According to r2SCAN+rVV10, the polar Pca2₁ phase of HfO2 with 3.12 cat.% Mg and compensating vacancies on 1.56% of O sites ((001) film, biaxial strain ε = -1%, one quasi-random cation arrangement in a Hf31MgO63 cell) has a Mg effective coordination number of 5.7, a d_mean(Mg), bond length of 2.100 angstrom, a Hf effective coordination number of 6.7, a d_mean(Hf), bond length of 2.120 angstrom, an O effective coordination number of 3.4 and a d_mean(O), bond length of 2.119 angstrom.
At the r2SCAN+rVV10 level, Mg-doped monoclinic ZrO2 (P21/c) with Mg on 3.12% of cation sites and charge-compensating vacancies on 1.56% of O sites (polar-phase (111) in-plane lattice, ε∥ = +1%, this phase in its lowest-energy epitaxial orientation, single quasirandom Zr31MgO63 supercell) (remark: the monoclinic phase is strongly distorted) shows a Mg effective coordination number of 4.8, a d_mean(Mg), bond length of 2.034 angstrom, a Zr effective coordination number of 6.6, a d_mean(Zr), bond length of 2.134 angstrom, an O effective coordination number of 3.3 and a d_mean(O), bond length of 2.128 angstrom.
According to r2SCAN+rVV10, Mg-doped monoclinic Hf0.5Zr0.5O2 (P21/c) with Mg on 3.12% of cation sites and charge-compensating vacancies on 1.56% of O sites (polar-phase (111) in-plane lattice, ε∥ = +1%, this phase in its lowest-energy epitaxial orientation, single quasirandom Zr16Hf15MgO63 supercell) has a Mg effective coordination number of 5.7, a d_mean(Mg), bond length of 2.102 angstrom, a Hf effective coordination number of 6.6, a d_mean(Hf), bond length of 2.119 angstrom, a Zr effective coordination number of 6.6 and a d_mean(Zr), bond length of 2.130 angstrom.